Simulation summary

Task: estimate the revPBE result for spinel MnCr₂S₄.
Answer: magnetic moment 0.86 μB/atom
Measurements on MnCr2S4 (Fd-3m) find a saturation moment per atom of 0.171 μB (spinel, 1.5 K, extrapolated to zero field, magnetization).

Q: What does GGA-PBE give for Ba₂Cu₃O₄Cl₂ (I4/mmm, no. 139)?
A: The magnetic moment is 0.07 μB/atom.

Task: estimate the r2SCANh result for chalcanthite (CuSO₄·5H₂O).
Answer: magnetic moment 0.05 μB/atom

Q: What does rVV10 give for C15 TaCo₂ (Fd3̄m, no. 227)?
A: The magnetic moment is 0.21 μB/atom.

Q: What does HSEsol give for Nd₃Ni₁₃B₂ (P6/mmm, no. 191) (remark: in its own antiferromagnetic order; 4f moments left out)?
A: The magnetic moment is 0.00 μB/atom.
Experimentally, Nd3Ni13B2 (phase not stated) has a saturation moment per atom of 0.381 μB (4.2 K, at 9 T).

Q: What does HSEsol give for Ti3GeC2 (P63/mmc)?
A: The magnetic moment is 0.00 μB/atom.

Q: What does r2SCANh give for Ce₃Ga₃Ge₂O₁₀S₃ (P6̄2c, no. 190)?
A: The magnetic moment is 0.14 μB/atom.

Task: estimate the BLYP result for Ni2VGa (Fm-3m).
Answer: magnetic moment 0.00 μB/atom

Q: What does vdW-DF-cx give for Gd₃Ga₅O₁₂ (Ia3̄d, no. 230) (remark: in its own antiferromagnetic order)?
A: The magnetic moment is 0.00 μB/atom.

Q: What does revPBE give for Gd(NO₃)(OH)₂ (P2₁, no. 4) (remark: it relaxed far from the starting structure; in its own antiferromagnetic order)?
A: The magnetic moment is 0.00 μB/atom.

Q: What does r2SCAN+rVV10 give for inverse spinel CuFe₂O₄ (Imma, no. 74)?
A: The magnetic moment is 0.14 μB/atom.
In experiments on CuFe2O4 (spinel, Fd-3m), the saturation moment per atom is 0.186 μB (0 K).

Q: What does GGA-PBE give for Ce₆Si₄S₁₇ (P1̄, no. 2)?
A: The magnetic moment is 0.22 μB/atom.

Q: What does r²SCAN give for C15 LuRh₂ (Fd3̄m, no. 227)?
A: The magnetic moment is 0.00 μB/atom.

Task: estimate the BEEF-vdW result for L21 Ni₂ZrAl.
Answer: magnetic moment 0.00 μB/atom

Q: What does HSEsol give for GdNi (Cmcm)?
A: The magnetic moment is 3.68 μB/atom.
Measurements on it find a saturation moment per atom of 3.7 μB (bulk magnetization).

Q: What does revPBE+D3 give for D8m Mo₅Si₃?
A: The magnetic moment is 0.00 μB/atom.

Task: estimate the r2SCAN+rVV10 result for KYbW₂O₈ (C2/c, no. 15) (remark: in its own antiferromagnetic order).
Answer: magnetic moment 0.00 μB/atom

Task: estimate the optB88-vdW result for tetragonal Heusler Rh₂FeSn.
Answer: magnetic moment 0.97 μB/atom
Experiment gives it a saturation moment per atom of 0.925 μB (tetragonally distorted Heusler, 4.2 K).

Q: What does revPBE+D3 give for cubic UO₂?
A: The magnetic moment is 0.67 μB/atom.

Q: What does r2SCAN+D3 give for orthorhombic SmCrO₃ (remark: in its own antiferromagnetic order; 4f moments left out)?
A: The magnetic moment is 0.00 μB/atom.

Q: What does vdW-DF3-opt2 give for CeVO₄ (I4₁/amd, no. 141)?
A: The magnetic moment is 0.17 μB/atom.

Task: estimate the AM05 result for half-Heusler MnPtSn (F4̄3m, no. 216).
Answer: magnetic moment 1.18 μB/atom
In the lab, MnPtSn (F-43m) shows a saturation moment per atom of 1.17 μB (ground state).

Task: estimate the AM05 result for LuCo₃ (R3̄m, no. 166).
Answer: magnetic moment 0.89 μB/atom

Task: estimate the PBE0 result for UN (Fm-3m).
Answer: magnetic moment 0.10 μB/atom